First-principles data

Formula & Space group & Case & Theory & Remark & Result \\
\hline
TiTe & P4/nmm, no. 129 & two-dimensional structure, 1 layer & r2SCAN+D3(BJ) & - & density of states N(E) averaged over approximately E$_F$ ± 0.2 eV 0.794 states/eV per atom \\
Sr$_2$AgGa(110) slab & P4/mmm, no. 123 & 13.5 Å film & r²SCAN & doubtful & density of states N(E) averaged over approximately E$_F$ ± 0.2 eV 0.793 states/eV per atom \\
Zr4ZnGa & P4/mcc & (101) surface, 4.1 Å film & HSE & - & density of states N(E) averaged over approximately E$_F$ ± 0.2 eV 0.895 states/eV per atom \\
Au$_2$SiTe$_4$ & - & thin (101)-oriented layer, about 10 Å thick (on the ordered crystal's own axes), with Se for the outermost Te & GGA-PBEsol & - & density of states N(E) averaged over approximately E$_F$ ± 0.2 eV 0.575 states/eV per atom \\
FeRh$_4$Si$_2$(0001) slab & R$\bar{3}$m, no. 166 & 6.6 Å film & GGA-PBEsol & - & density of states N(E) averaged over approximately E$_F$ ± 0.2 eV 0.820 states/eV per atom; spin polarization near the Fermi level -29.22 %; highest spin magnetic moment among all atomic sites 3.052 μB \\
TaMo3S4Se4 & Pm & sheet, 2 layers & r2SCAN+D3(BJ) & - & density of states N(E) averaged over approximately E$_F$ ± 0.2 eV 0.282 states/eV per atom \\
TaVMoC$_2$(11$\bar{2}$0) slab & R3m, no. 160 & 9.1 Å film & r²SCAN & - & density of states N(E) averaged over approximately E$_F$ ± 0.2 eV 0.622 states/eV per atom \\
FeCoNi3 & Cmcm & - & BEEF-vdW & - & density of states N(E) averaged over approximately E$_F$ ± 0.2 eV 0.929 states/eV per atom; spin polarization near the Fermi level -68.15 %; highest spin magnetic moment among all atomic sites 2.752 μB \\
HfNb2Si2 & P4/mbm & (100) surface, 10.2 Å film & HISS+SOC & - & density of states N(E) averaged over approximately E$_F$ ± 0.2 eV 0.484 states/eV per atom \\
CaZnIn & P$\bar{6}$2m, no. 189 & - & r2SCAN+rVV10 & - & density of states N(E) averaged over approximately E$_F$ ± 0.2 eV 0.523 states/eV per atom \\
PtPdSi2 & P21/m & - & GGA-PBEsol & - & density of states N(E) averaged over approximately E$_F$ ± 0.2 eV 0.237 states/eV per atom \\
Ba$_5$Ag(101) slab & P4/mmm, no. 123 & 8.1 Å film & PBEsol+D3(BJ) & - & density of states N(E) averaged over approximately E$_F$ ± 0.2 eV 2.030 states/eV per atom \\